DFT results

baddeleyite-type HfO2, Se at the O position (SeO), charge +3, spin 1/2, on the O site with 3 Hf at a mean 2.08 Å, about C1 symmetry, nucleus: O with 3 Hf at 2.07 to 2.16 Å, 2.53 Å from the atom with the most spin by r²SCAN on HSE06 geometries (remark: this charge is never the stable one; in a test radical the isotropic part was over 25% off the all-electron value) → ¹⁷O A_iso -40.8 MHz, axial component of the ¹⁷O hyperfine tensor, (A∥ − A_iso)/2 -18.7 MHz
monoclinic Ga2O3, Pt at the Ga position (PtGa), charge 0, spin 1/2, on the Ga site with 6 O at a mean 2.00 Å, about C1 symmetry, nucleus: O with 2 Ga at 1.81 to 1.89 Å and 1 Pt at 2.23 Å, 2.23 Å from the atom with the most spin by HSE06 → ¹⁷O A_iso -114 MHz, axial component of the ¹⁷O hyperfine tensor, (A∥ − A_iso)/2 -26.6 MHz, nuclear quadrupole coupling constant of ¹⁷O 4.89 MHz, quadrupole asymmetry parameter 0.56, ∫(ρ↑ − ρ↓) dV over the atom's Voronoi cell 0.163 electrons, net s-electron spin within the atom's projector augmented-wave sphere 0.014 electrons